r2SCAN+rVV10 predicts that Sr3Pd2Sb4 (space group C2/m) has an E$_{f}$ of -0.94 eV/atom.

r2SCAN meta-GGA predicts that Zr2CBi (space group R-3m) has an E$_{f}$ of -0.71 eV/atom.

r2SCAN meta-GGA predicts that Na$_{2}$In$_{2}$S$_{3}$ (space group C2/m) has an E$_{f}$ of -1.04 eV/atom.

r2SCAN meta-GGA gives Ti9Ta4Al11 (space group Cmmm) an E$_{f}$ of -0.34 eV/atom.

r2SCAN meta-GGA gives RhCu$_{6}$Au$_{2}$ (space group Amm2) an E$_{f}$ of 0.05 eV/atom.

r2SCAN meta-GGA predicts that PdPt2Cu9 (space group P4/mmm) has an E$_{f}$ of -0.14 eV/atom.

r2SCAN meta-GGA predicts that Ba$_{2}$PtIn$_{2}$ (space group C2/m) has an E$_{f}$ of -0.70 eV/atom.

r2SCAN meta-GGA gives K$_{2}$CdO$_{2}$ (space group Pbcn) an E$_{f}$ of -1.30 eV/atom.

r2SCAN meta-GGA predicts that Ni$_{4}$Ir$_{2}$In$_{2}$C (space group P4/mmm) has an E$_{f}$ of -0.08 eV/atom.

r2SCAN meta-GGA gives Sc2Fe2Ge2C (space group C2/m) an E$_{f}$ of -0.53 eV/atom.

r2SCAN meta-GGA predicts that Sr$_{3}$MgZn$_{8}$ (space group R3m) has an E$_{f}$ of -0.14 eV/atom.

r2SCAN meta-GGA gives Co2AlGe (space group Fm-3m) an E$_{f}$ of -0.27 eV/atom.

r2SCAN+rVV10 predicts that C$_{15}$H$_{16}$N$_{4}$O$_{2}$ (space group Cc) has an E$_{f}$ of -0.16 eV/atom.

r2SCAN+rVV10 gives Rb$_{3}$U$_{3}$GeSe$_{8}$ (space group R$\bar{3}$m) an E$_{f}$ of -1.40 eV/atom.

r2SCAN meta-GGA predicts that Y4CoB14 (space group P4/mnc) has an E$_{f}$ of -0.67 eV/atom.

r2SCAN+U gives SrAcNiO$_{4}$ (space group I4mm) an E$_{f}$ of -2.64 eV/atom.

r2SCAN meta-GGA predicts that Ra$_{2}$SrReO$_{6}$ (space group R$\bar{3}$) has an E$_{f}$ of -2.65 eV/atom.

r2SCAN meta-GGA gives Ta$_{3}$SiN (space group Cmcm) an E$_{f}$ of -0.84 eV/atom.

r2SCAN meta-GGA gives Ni2Pd2Pt (space group Immm) an E$_{f}$ of -0.04 eV/atom.

r2SCAN meta-GGA gives Ca$_{3}$PdAu$_{8}$ (space group R3m) an E$_{f}$ of -0.56 eV/atom.

r2SCAN+rVV10 predicts that Tl$_{2}$SnAs$_{2}$O$_{6}$ (space group P$\bar{3}$m1) has an E$_{f}$ of -1.37 eV/atom.

r2SCAN+rVV10 gives ordered Rb$_{0.5}$K$_{0.5}$BBr$_{4}$ (space group R$\bar{3}$) an E$_{f}$ of -1.07 eV/atom.

r2SCAN+rVV10 predicts that ordered Rb$_{0.375}$K$_{0.625}$Cl (space group R$\bar{3}$m) has an E$_{f}$ of -2.28 eV/atom.

r2SCAN meta-GGA predicts that Fr$_{3}$(HSeO$_{4}$)(SeO$_{4}$) (space group Cm) has an E$_{f}$ of -1.35 eV/atom.